RPBE//rev-vdW-DF2 gives SiHOCH(CH3)2* dissociation to CH3CH(CH3)O* and SiH* on the silicon-terminated (021) surface of C49-phase TiSi2 (a < c < b setting) (remark: not checked against measurements; the surface itself rearranges) a reaction energy with each species adsorbed separately of -0.92 eV.
LDA predicts that wurtzite ZnO doped with Sn (4.17% of cation sites), charge-compensated by cation vacancies (4.17% of cation sites) (stress-free, one quasi-random Zn44Sn2O48 cell) (remark: the same calculation in r2SCAN+rVV10 missed its lab check; the gap is narrow, which makes responses unsure) has a high-frequency dielectric constant perpendicular to the c axis of 5.24 and an ε∞ parallel to c of 5.22.